First-principles data

| Formula | Symmetry | Case | Method | Remark | Total magnetic moment per atom [μB/atom] |
|---|---|---|---|---|---|
| Ba₂MnO₄(1 0 0) surface | I4/mmm | film 9.8 angstroms in thickness | r2SCAN | not the ground state | 0.46 |
| GdCuGa3 | I4mm | (100) surface, 4.1 Å film | HSE06 | - | 1.43 |
| Al₄Co₆CuNi | I4/mmm | - | HSE06 | doubtful: the cell isn't fully relaxed | 0.68 |
| AlCoIrPt(1 1 0) surface | P4mm | film 5.9 angstroms in thickness | PBEsol | - | 0.57 |
| CrF₆Sr(112̄0) surface | R3̄m | film 3.6 angstroms in thickness | r2SCAN | - | 0.25 |
| Co₅V | Cmmm | - | LDA | - | 0.47 |
| InMoO₄(0 1 0) surface | Cmmm | film 6.8 angstroms in thickness | r²SCAN+rVV10 | - | 0.17 |
| CoFe₂Ni₃(1 0 0) surface | Cmmm | film 6.9 angstroms in thickness | PBEsol | - | 1.51 |